Within r2SCAN+rVV10, a Mn-on-Cd substitution (next to 2 S, 1 Se and 1 Te) in Cd$_{6}$S$_{4}$SeTe (P1, No. 1) (site fraction 1/12) is found to have a net spin moment of the cell of 5 μB and a largest spin moment on one atom of 4.364 μB. The (100) surface of YZrAs (I4/mmm) (8.1 Å film) was studied in r2SCAN+D3(BJ), where its density of states within about 0.2 eV of the Fermi level equals 0.959 states/eV per atom.